Calculated properties

HSE06 ΔSCF on r²SCAN+rVV10 geometries gives a C atom (in C8H24N4Ta; bonded to 3 H and N; one of 8 alike) of the adsorbed product of the step O-H* + Ta(NMe2)5 → O-Ta(NMe2)4* + HNMe2 on hydroxylated hexagonal La₂O₃(0001) (10.0 OH/nm²) (coverage 0.83 per nm²) (remark: its lab check passed, but had no case like this; one of several forms of this termination; the surface is metastable, as it has a lower form; the product may have lower forms; a little less sure, as it converged slowly) a core-level C 1s binding energy (from the vacuum level of the adsorbate-free surface, calibrated to one measured line) of 289.36 eV.
TASK on r²SCAN+rVV10 geometries predicts that Ti-doped 2H-MoTe₂ (P63/mmc) with 4.17% of Mo sites substituted (5.4×10²⁰ cm⁻³) (bulk layered crystal, periodic array of neutral dopants, at the undoped r2SCAN+rVV10 lattice, site symmetry mm2, no spin-orbit coupling) (remark: not checked against measurements; another form is close in energy, and other methods may prefer it; one dopant per cell can't show mixed charge states) has a number of free carriers per dopant in the host's bands of 0.00.
RPBE predicts that an isolated Ta adatom on Mo(110) with a 0.5 ML (2×1) overlayer of O occupying threefold hollow sites (including any reaction with the surface) (remark: the same calculation in r2SCAN+rVV10 missed its lab check; it reacts with the surface, and a lower structure may well be missing) has a binding energy against the free atom (positive if bound) of 6.19 eV.
DFT (r2SCAN) gives diffusion of Ti along the (101̄3)[12̄10] symmetric tilt GB in hcp Ru (remark: this method missed its lab check) a segregation energy from its most stable site in bulk Ru (negative if bound) of -0.43 eV.
r²SCAN+rVV10 gives La,Y-codoped polar orthorhombic (Pca2_1) HfO₂ with La on 3.12% and Y on 3.12% of the cation sites and compensating vacancies on 1.56% of the O sites (stress-free, one quasi-random Hf30LaYO63 cell, single domain, axis 1 the long one and 3 along the polarization as counted from fluorite) (remark: not checked against measurements) a piezoelectric constant e33 of -1.49 C/m², a piezoelectric constant e31 of -1.44 C/m², a piezoelectric constant e32 of -1.58 C/m², a piezoelectric constant e15 of -0.22 C/m² and a piezoelectric constant e24 of 0.57 C/m².
ωB97X-D3(BJ) gives an intermediate of the gas-phase oxidative addition Rh(hfac)(CO) + HCl → RhH(hfac)Cl(CO) (singlet, with both the old and the new bonds; hfac: hexafluoroacetylacetonate) an entropy at 298 K and 1 bar relative to the separated reactants of -138.4 J/(mol K) and a total Hirshfeld charge on the first reactant's atoms of -0.05 e.
RPBE//r²SCAN+rVV10 predicts that the reaction O-WF3(OH)2* + H2O → O-WF2(OH)3* + HF (co-reactant's ligand exchange; following O-H* + WF6 → O-WF5* + HF and then O-WF5* + H2O → O-WF4(OH)* + HF and then O-WF4(OH)* + H2O → O-WF3(OH)2* + HF; the grafted W is bonded to one O of the surface) on α-cristobalite SiO₂(101) at a hydroxyl coverage of 4.9 nm⁻² (one OH per silanol Si) (1.63 nm² cell) (remark: not checked against measurements) has an adsorption energy before reaction (negative if bound) of -0.49 eV, a reaction energy (from the separated reactants to the separated products) of 0.43 eV, a reaction energy (from the separated reactants to the separated products, at the best site found) of 0.41 eV, a reaction energy (from the separated reactants to the adsorbed products, before desorption) of 0.10 eV and a desorption energy of the gaseous product of 0.32 eV.
rev-vdW-DF2 predicts that O atom adsorbed on Rh(211) at a CO precoverage of 9.4 nm⁻² (1.07 nm² cell) has a net Bader charge on the adsorbate of -0.70 e, a work function change on adsorption of 0.10 eV and a highest harmonic wavenumber of the adsorbate of 494 cm-1.
DD-r²SCAN gives a C–H defect pair (C_{O}–Hᵢ) in alpha-Al₂O₃ (R3̄c, No. 167) (net spin 0 μB at charge +3 and 1 μB at charge +2, in a metastable form at charge +2) (remark: it has rearranged away from the named sites; one charge is never the lowest (negative U); the carrier changes its orbital on the way; one vibration describes it poorly; such barriers missed their lab check, and real ones can be far lower) a Marcus capture barrier (electron capture at charge +3) of 0.43 eV, a classical capture barrier from the configuration-coordinate curves (hole capture at charge +2) of 0.06 eV and a Marcus capture barrier (hole capture at charge +2) of 0.00 eV.
DFT (r2SCAN) predicts that cleavage along the (111) plane of SrTiO₃ (Pm3̄m, No. 221) (cubic perovskite structure, a cut that shares one atomic plane's atoms between the two sides, with O outermost on one side and Sr and O on the other) (remark: not checked against measurements; in r2SCAN the structure is unstable, or nearly so, even before it's strained; may depend on the slab's thickness; this cut was chosen for its relaxed work, and a flat one may break fewer bonds) has a rigid work of separation (both faces together, unrelaxed) of 5.47 J/m² and a rigid work of separation per broken bond of 0.82 eV.
hybrid DFT (HSE06) predicts that Cl on O's site in monoclinic ZrO2 (P21/c) (on the O site with 3 Zr neighbours at a mean 2.09 Å, net spin 1 μB at charge +2 and 0 μB at charge +1) (remark: one charge is never the lowest (negative U); such energies were too low in their lab check) has a vertical emission energy if radiative (electron capture at charge +2) of 3.46 eV.
harmonic transition-state theory on r²SCAN+rVV10//rev-vdW-DF2 gives Ni(tmeda)Cl₂* + Si* → Ni(tmeda)Cl* + SiCl* over Ni(111) (tmeda: tetramethylethylenediamine) (remark: the same calculation in rev-vdW-DF2 missed its lab check on barriers; the path may rise further; only an estimate, as no saddle converged) a log10 of the forward rate constant in s⁻¹ (200 °C, per site at unit coverages) of 13.0, a log10 of the forward rate constant in s⁻¹ (300 °C, per site at unit coverages) of 13.1, a log10 of the forward rate constant in s⁻¹ (400 °C, per site at unit coverages) of 13.1 and a log10 of the backward rate constant in s⁻¹ (300 °C, per site at unit coverages) of 4.9.
optB86b-vdW on r²SCAN geometries gives vacancy-assisted Re migration in TiAl₃ (I4/mmm, No. 139) (starting from Re on Al's site and a vacancy of Al, whose lowest pair has Re moved to Ti's site) (remark: not checked against measurements; the host rearranges differently round the pair and the lone vacancy) a solute-vacancy binding energy (positive if they attract) of 0.77 eV.
r²SCAN ΔSCF on r²SCAN+rVV10 geometries gives a surface Ge atom (bonded to 3 Ge, and to Cl of the adsorbate; 0.4 Å below the adsorbate-free surface's top heavy atom) beside reacted GeCl4 (split into Cl2Ge (on Ge) and 2 × Cl (on Ge)) on bare Ge(100) slab with p(2×2) dimer buckling (coverage 0.78 per nm²) (remark: its lab check passed, but had no case like this; a 3p hole stands in for the 3d one; other products may be lower) a core-level Ge 3d5/2 binding energy (from the vacuum level of the adsorbate-free surface, calibrated to one measured line) of 34.03 eV, a core-level Ge 3d5/2 binding-energy shift (relative to the substrate's own line) of 0.23 eV, an initial-state part of the Ge 3d5/2 shift (relative to the substrate's own line) of 0.05 eV and a final-state (screening) part of the Ge 3d5/2 shift (relative to the substrate's own line) of 0.18 eV.
G0W0@ωB97X-D3(BJ)//ωB97X-D3(BJ) gives gaseous Cu(nacnac)(SMe2) (name: (dimethyl sulfide)(N,N'-dimethyl-2,4-pentanediiminato)copper) (remark: not checked against measurements) a binding energy of occupied level 7 (counted from the highest, with levels of like energy grouped) of 9.6 eV, a binding energy of occupied level 8 (counted from the highest, with levels of like energy grouped) of 10.0 eV, a binding energy of occupied level 9 (counted from the highest, with levels of like energy grouped) of 10.0 eV, a binding energy of occupied level 10 (counted from the highest, with levels of like energy grouped) of 10.7 eV, a binding energy of occupied level 11 (counted from the highest, with levels of like energy grouped) of 10.9 eV and a binding energy of occupied level 12 (counted from the highest, with levels of like energy grouped) of 12.1 eV.
DFT (r2SCAN) gives interstitial O near the interface of amorphous Al2O3 on amorphous InGaZn4O7 (6.4 Å into the amorphous InGaZn4O7 from interface 2, bonded to 3 In at charge 0, bonded to 3 In at charge -2) (remark: one site in one model; a metastable level in HSE06; the glass itself may hold the carrier; the defect moves or rebonds away from this site; its depth differs with its charge; the same calculation in HSE06 missed its lab check) a transition level above valence band of amorphous InGaZn4O7 (0/-1) of 1.03 eV.
DD-RSH-CAM predicts that Cd on Zr's site in ZrSiO4 (I41/amd) (remark: a charge may not be stable) has a zero phonon line (electron capture at charge -1) of 5.92 eV, a relaxation energy (electron capture at charge -1) of 1.48 eV, a mean phonon energy (electron capture at charge -1) of 76 meV, a lower bound on the Huang Rhys factor (electron capture at charge -1) of 19.4, a classical barrier to nonradiative capture (electron capture at charge -1) of 3.34 eV and an emission peak if radiative (electron capture at charge -1) of 4.44 eV.
RPBE//rev-vdW-DF2 gives SiH₂Cl₂* dissociation to SiHCl₂* + H* on the Co/Si termination of CoSi(100), Cp-precovered at 1.9 nm⁻² (1.56 nm² cell) (remark: not checked against measurements) a reaction energy (each species adsorbed separately) of 0.08 eV.
HSE06 on r²SCAN geometries predicts that an extra Ti atom in organosilicate glass (SiCOH) with CH₂ as a quarter of its bridges (charge +1, Fermi level at mid-gap, mean over cells' lowest sites) (remark: not checked against measurements; the glass is a bond-switching model) has a solution energy (against a free Ti atom) of -3.00 eV.
transition-state theory on r²SCAN+rVV10 gives one NH3 molecule in a-GeO₂ (at one cell's bottleneck, in a ring of 11 Ge and 11 O atoms, centred 2.21 Å from the nearest atom of the undisturbed glass, closest contact H to O 1.84 Å) (remark: not checked against measurements; a learned potential made the glass; may hold only below about 10^-8 Pa; a lower path may be missing; uncertain by an order of magnitude or more; a real film may be far more permeable) a log10 of the permeability in mol/(m s Pa) (that cell's, dilute gas, 25 °C) of -19.7.
DFT (r2SCAN) gives substitutional Rh on the C site (Rh_{C}) in HfC (Fm3̄m, No. 225) (rich limits set by the pure elements or spontaneous vacancies, ignoring other compounds) (remark: not checked against measurements) a solution energy (Hf-rich, Rh from bulk Rh) of 3.47 eV and a solution energy (C-rich, Rh from bulk Rh) of 4.91 eV.
r²SCAN+rVV10//rev-vdW-DF2 gives MoO₂Cl₂ on Si-terminated tetragonal MoSi₂(112) with 4.8 preadsorbed Cl atoms per nm² (1.24 nm² cell) (remark: the same calculation in rev-vdW-DF2 missed its lab check on clean surfaces; the surface itself rearranges; the layer rearranges into a higher form than its reference, and a lower one may exist; an adsorbed state may be short-lived) a change in adsorption energy from the clean surface (positive if weaker) of 0.69 eV.
binary-encounter-Bethe (BEB) theory on G0W0 levels//ωB97X-D3(BJ) gives gaseous RuCpEt (name: (cyclopentadienyl)(ethyl)ruthenium) (remark: not checked against measurements) a total electron-impact ionization cross section at 8 eV of 0.499 Å², a total electron-impact ionization cross section at 10 eV of 1.96 Å², a total electron-impact ionization cross section at 12 eV of 3.79 Å², a total electron-impact ionization cross section at 15 eV of 6.97 Å², a total electron-impact ionization cross section at 20 eV of 12.6 Å² and a total electron-impact ionization cross section at 30 eV of 20.2 Å².
DFT (r2SCAN) predicts that a Zn atom (bonded to 4 O; 2.31 Å from the defect) at interstitial H (charge -1; as a hydroxyl; nearest metals Zn at 2.2 Å, Zn at 2.3 Å, Zn at 2.3 Å, Zn at 2.4 Å and Zn at 2.5 Å) in amorphous gallium zinc oxide with an atomic Ga:Zn ratio of 1:5 (remark: such values missed their lab check; a learned potential made the glass; it may ionize in a larger cell; metals trap two of the electrons, and in HSE06 such forms are almost never as stable as charge +1) has a quadrupole coupling C_Q of ⁶⁷Zn of -20.5 MHz and a field-gradient asymmetry η of 0.51.